Q: What does r²SCAN give for Cd on the Hg site (Cd_Hg) in triclinic Ga2HgS2Se2 [#1] (1 in 5)?
A: The a-axis lattice constant is 5.684 angstrom, the length of lattice vector b is 5.721 angstrom, the unit cell dimension c is 6.586 angstrom, the average distance from the dopant site to its 4 nearest neighbors is 2.599 angstrom and the volumetric strain based on volume per atom is -0.042 %.

Task: estimate the PBEsol result for Zn on the Hg site (Zn_Hg) (site 2 of 2) in trigonal HgCdTe2 [#156] (1 in 8).
Answer: calculated HOMO-LUMO gap 0.000 eV

Task: estimate the rVV10 result for a sheet of MgSb2F8 [C2/m] (1 layer).
Answer: hole conductivity effective mass (directional harmonic mean) 3.284 m_e

Task: estimate the HSE06 result for the (110) surface of ZrNi2Sn [Fm-3m] (11.0 Å film) (remark: doubtful: it includes the strain energy of another functional's geometry).
Answer: surface energy γ 1.72 J/m2

Task: estimate the PBEsol result for Mo on the P site (Mo_P) (site 2 of 2) in monoclinic CaP2N4 [#9] (1 in 8).
Answer: M_tot per cell 1 Bohr magnetons

Task: estimate the SevenNet-l3i5 (machine-learned potential) result for tetragonal Ag6Ba2As5 [#139].
Answer: B0 60 GPa

Q: What does PET-MAD-S 1.6 (machine-learned potential) give for orthorhombic Mg2RaS3 [#71]?
A: The B0 is 57 GPa.

Q: What does GAM give for monoclinic Cd2BaK2Te4 [#12] (remark: doubtful: it includes the strain energy of another functional's geometry)?
A: The formation energy per atom is -0.75 eV per atom.

Q: What does vdW-DF3-opt2 give for hexagonal AlNb4GeC2(11-20) [#187] (7.9 Å film)?
A: The work function is 4.14 eV.

Measurements on GaMnGe (P4/nmm) find an ordered moment of 1.66 μB (Cu2Sb type, for Mn, M(I) site).
Task: estimate the HSEsol result for tetragonal GaMnGe [#129].
Answer: electronic density of states near the Fermi level (within about 0.4 eV) 0.322 states/eV per atom, spin polarisation in the vicinity of the Fermi level -26.60 % and largest local magnetic moment (spin contribution) 3.398 Bohr magnetons

Task: estimate the PBEsol result for tetragonal Ag3Mg4(1 0 0) [#139] (5.0 Å film) (remark: doubtful).
Answer: electronic density of states near the Fermi level (within about 0.2 eV) 0.399 states/eV per atom

Q: What does r²SCAN give for the (110) surface of Sc3MnNi2 [P4/mmm] (6.6 Å film)?
A: The surface energy γ is 1.40 J/m2.

Q: What does r²SCAN give for a neutral Si-on-Br antisite in a sheet of Ac2SiBr2 (35-atom cell) (remark: doubtful: the moment doesn't fit the electron count, so bands are partly filled on this k-mesh)?
A: The calculated largest Eg near the Fermi energy is 0.615 eV and the calculated HOMO-LUMO gap is 0.000 eV.

Q: What does MACE-MPA-0 (machine-learned potential) give for P on the Te site (P_Te) (site 2 of 3) in monoclinic Sc3SiTe2 [#12] (1 in 12)?
A: The ΔE_sub is -0.02 eV.

Q: What does PBEsol give for a neutral In interstitial (In_i) in rhombohedral SnIn2NiO6 [#146] (40-atom cell) (remark: doubtful: the moment doesn't fit the electron count, so bands are partly filled on this k-mesh)?
A: The calculated HOMO-LUMO gap is 0.000 eV.

Q: What does PBEsol give for trigonal Ga2Au2MgSr(10-10) [#164] (11.6 Å film)?
A: The work function is 4.37 eV.

Task: estimate the r²SCAN result for Sc on the Hf site (Sc_Hf) (site 2 of 2) in triclinic Ta4Hf3C7 [#2] (1 in 6).
Answer: electronic density of states near the Fermi level (within about 0.4 eV) 0.249 states/eV per atom

Q: What does PBEsol give for the (100) surface of ErMn2Ge2 [I4/mmm] (7.8 Å film)?
A: The surface energy γ is 1.81 J/m2.

Task: estimate the HSEsol result for the (110) surface of Mn2Fe3Pt2Ni3 [P4mm] (5.5 Å film) (remark: not the ground state).
Answer: work function 4.56 eV

Q: What does MACE-MPA-0 (machine-learned potential) give for cubic Mn8Ni7Hf [#227] (far pair)?
A: The pairwise interaction energy ΔE_int (positive = repulsive) is 0.024 eV.

Task: estimate the HSE06 result for a neutral S vacancy (next to 1 Cr and 2 In) in a sheet of InCrS3 (20-atom cell, from the pure elements).
Answer: ΔEf 1.83 eV

Q: What does PET-OMat-S (machine-learned potential) give for tetragonal Bi5SnIn2Ni4 [#111]?
A: The B0 is 70 GPa.

Experiment gives undoped MgSiO3 (enstatite, Pbca) a band gap of 8.8 eV (300 K, normal-incidence specular reflectance).
Q: What does WC give for Hf on the Mg site (Hf_Mg) in ilmenite-type MgSiO3 (1 in 14)?
A: The calculated largest Eg near the Fermi energy is 5.794 eV and the calculated HOMO-LUMO gap is 0.000 eV.

Task: estimate the LDA result for a neutral Zn vacancy (site 2 of 3) in CdZn5O6 [C222] (24-atom cell) (remark: doubtful: the moment doesn't fit the electron count, so bands are partly filled on this k-mesh).
Answer: M_tot per cell 1.793 Bohr magnetons and largest local magnetic moment (spin contribution) 0.359 Bohr magnetons

Task: estimate the PBEsol result for Al on the Ni site (Al_Ni) in tetragonal NiPtRh2 [#123] (1 in 8).
Answer: electronic density of states near the Fermi level (within about 0.4 eV) 1.394 states/eV per atom, spin polarisation in the vicinity of the Fermi level -16.81 %, M_tot per cell 10.99 Bohr magnetons and largest local magnetic moment (spin contribution) 0.757 Bohr magnetons

Q: What does HSE06 give for Mg on the Zn site (Mg_Zn) in tetragonal ZnBa2 [#139] (1 in 9)?
A: The electronic density of states near the Fermi level (within about 0.4 eV) is 0.867 states/eV per atom.

Q: What does LDA give for Pt2AuGa2 [P4/mbm]?
A: The electronic density of states near the Fermi level (within about 0.2 eV) is 0.257 states/eV per atom.

Task: estimate the r²SCAN result for orthorhombic Nb4BC [#43].
Answer: electronic density of states near the Fermi level (within about 0.4 eV) 0.593 states/eV per atom and excess enthalpy over a mechanical mixture of Pnnm Nb2C and Pnnm Nb2B -6.964 meV atom⁻¹

Task: estimate the SG4 result for orthorhombic ZnCd2S2Te(0 1 0) [#44] (6.3 Å film) (remark: doubtful: it includes the strain energy of another functional's geometry).
Answer: surface energy γ 0.37 J/m2

Q: What does PBEsol give for Ni substituting for Ge in D019 Fe3Ge [P63/mmc] (1 in 6)?
A: The a-axis lattice constant is 5.048 angstrom, the unit cell dimension c is 4.104 angstrom, the average distance from the dopant site to its 12 nearest neighbors is 2.512 angstrom and the volumetric strain based on volume per atom is -1.265 %.

Q: What does r2SCAN+D3(BJ)-ATM give for orthorhombic GaIn2P3 [#31]?
A: The calculated largest Eg near the Fermi energy is 1.305 eV and the calculated HOMO-LUMO gap is 1.305 eV.

Q: What does r²SCAN give for the (101) surface of VPd5Cu4 [P4/mmm] (11.8 Å film)?
A: The calculated band gap is 0.00 eV.